Computed values

[r²SCAN+rVV10] OH-terminated α-cristobalite SiO2(101) with 4.9 single Si-OH groups per nm², band of the O-H stretch of weakly hydrogen-bonded OH bonded to Si (3 modes per cell) at the reacting site after the step O-MoCl4* + BEt3 → O-MoEtCl3* + BEt2Cl (earlier: MoCl5 binds at O-H and loses Cl as HCl), 1.6 nm² cell (remark: such values missed their lab check in r2SCAN+rVV10; the product may have lower forms; rough for a hydrogen-bonded group): anharmonic wavenumber (Morse estimate) = 3553 cm-1
[r²SCAN ΔSCF on r²SCAN+rVV10 geometries] bare monoclinic HfO2(-111), C atom (bonded to O and Co; one of 5 alike) of intact adsorbed dicobalt hexacarbonyl tert-butylacetylene, coverage 0.76 per nm² (remark: its lab check passed, but had no case like this; at best metastable, as a reacted form is lower; less sure, as electrons probably drifted into a level that the hole pulls down): core-level C 1s binding energy (from the vacuum level of the adsorbate-free surface, calibrated to one measured line) = 292.21 eV